DFT results

With DFT (r2SCAN), we obtain for the (11-20) surface of Mg4SeTe3 [R3m] (11.2 Å film) a CBM depth below vacuum of 3.10 eV.
With r²SCAN+D3(BJ)-ATM, we obtain for the (110) facet of Y₃Cu₂Al [#123] (9.7-Å-thick slab) a surface formation energy of 1.32 J m-2.
Calculations on WTaMoRu₅ [#8] with hybrid DFT (HSE06) yield a formation enthalpy of -0.13 eV atom⁻¹.
Calculations on As_Sb in Ti₂SbS [#160] (on 1 of 16 sublattice sites) with DFT-LDA yield a density of states within about 0.4 eV of the Fermi energy of 0.717 states/eV per atom.
Calculations on MgBe₇C₄ [#215] with SG4 (remark: doubtful) yield an εs of 16.7.
Calculations on ZrNb₂N₃ [#187] with optB88-vdW yield a density of states within about 0.4 eV of the Fermi energy of 0.303 states/eV per atom.
Calculations on Cu substituting for Cd (site 1 of 3) in MgCd7O8 [P3m1] (7.14% Cu) with SCAN+rVV10 yield a total spin moment per cell of 1.062 μ_B and a largest atomic spin magnetic moment of 0.726 μ_B.
With DFT (r2SCAN), we obtain for Ca₂AuP [#8] a Hill shear modulus of 19.28 GPa, a Young's modulus (Voigt–Reuss–Hill average) of 49.90 GPa, a ν (Hill average) of 0.294, a polycrystalline longitudinal elastic wave velocity vl of 3.733 km/s, a polycrystalline shear wave velocity of 2.017 km/s and an elastic Debye temperature θD of 223.4 K.
With DFT (r2SCAN), we obtain for a neutral C interstitial in Mo6CoPt [P4/mmm] (32-atom cell) a density of states within about 0.4 eV of the Fermi energy of 0.910 states/eV per atom.
Calculations on the (110) facet of HfZrCSi [#123] (5.0-Å-thick slab) with r²SCAN+SOC (remark: doubtful) yield a work function φ of 4.81 eV.
Calculations on Al_Si in LaScRhSi₂ [#119] (on 1 of 10 sublattice sites) with vdW-DF-cx (remark: doubtful: it includes the strain energy of another functional's geometry) yield a ΔE_sub of 1.05 eV.
Calculations on TaAlCu₄ [#216] with EAM (force field) yield a ν (Hill average) of 0.306, a polycrystalline longitudinal elastic wave velocity vl of 4.344 km/s, a polycrystalline shear wave velocity of 2.295 km/s and an elastic Debye temperature θD of 320.3 K.
Calculations on the (111) facet of Ti₂Co₆B [#225] (4.2-Å-thick slab) with DFT (PBEsol) yield a theoretical band gap of 0.00 eV.
With r²SCAN+D3(BJ)+SOC, we obtain for the (111) facet of L12 Pt₃In [#221] (9.2-Å-thick slab) a density of states within about 0.2 eV of the Fermi energy of 0.840 states/eV per atom.
With r²SCAN+SOC, we obtain for Br_Nb× in Fr₂NbSeBr₅ [#107] (supercell size: 36 atoms, reference: pure elements) (remark: doubtful: it includes the strain energy of another functional's geometry) a formation energy E_f of 7.62 eV.
Calculations on the (100) facet of Ru₃Ir [#59] (6.4-Å-thick slab) with DFT (r2SCAN) yield a work function φ of 5.23 eV.
Calculations on IrRh₂In₃ [#65] with r²SCAN+SOC yield a density of states within about 0.4 eV of the Fermi energy of 0.340 states/eV per atom.
With r²SCAN+rVV10, we obtain for the (001) facet of ZrTa₂C₃ [#139] (13.5-Å-thick slab) a density of states within about 0.2 eV of the Fermi energy of 0.331 states/eV per atom.
With PET-OMat-S (machine-learned potential), we obtain for a neutral Mg vacancy in Mg3Y3CuZnGa [P3] (27-atom cell, from the pure elements) a formation energy E_f of 1.48 eV.
Calculations on AgInGeO₄ [#82] with DFT (PBEsol) yield an effective mass of electrons of 0.25 m_e.
With hybrid DFT (HSE06), we obtain for the (010) facet of CaZnAs [#12] (10.5-Å-thick slab) a theoretical band gap of 0.87 eV.
Calculations on a (001)-oriented film of Mg₂Pd₄Sn₃ (approximately 9 Å in thickness, {0001}-oriented with respect to the parent hexagonal axes) with DFT-LDA yield a density of states within about 0.2 eV of the Fermi energy of 0.660 states/eV per atom.
With PET-OMat-S (machine-learned potential), we obtain for Ni7Ge2Si [I4/mmm] a wavenumber of the lowest-lying optical phonon at the Brillouin zone centre (negative if imaginary) of 117.3 cm⁻¹.
Calculations on the (11-20) surface of MgBe2Zn2S5 [R3m] (7.3 Å film) with r²SCAN+D3(BJ) yield a CBM depth below vacuum of 2.89 eV.